Calculations on the (110) surface of NbSBr (space group Imm2) with the study of adsorption in HSE06 (starting from r²SCAN's structures) yield an energy of adsorption of CO from the Heyd–Scuseria–Ernzerhof (HSE06) functional of -0.83 eV.